the RPA on the volume (on r2SCAN's orbitals) gives Li22Cu4O13 [C2/m] a RPA equilibrium volume of 8.79 Å3/atom.